Calculated properties

Calculations on 8H-SiC (biaxially strained by -0.8% in the (11-20) plane) with EDIP (force field) yield an energy relative to the unstrained cell of 2.041 meV/atom and a mean in-plane stress, positive in tension of -3.964 GPa.